Calculated properties

According to B3LYP-D4/C-PCM with 12 explicit outer waters, [Cd(C3H2O4)(OH)(H2O)4]− in water (octahedral, singlet, ligand bound by 1 carboxyl O; ligand, in any protonation state: malonate) has a mean bond length from Cd to the ligand's carboxyl O of 2.353 Å, a mean bond length from Cd to hydroxide of 2.208 Å, a mean bond length from Cd to water of 2.389 Å, a number of hydrogen bonds donated to the outer waters of 7 and a number of hydrogen bonds accepted from the outer waters of 10.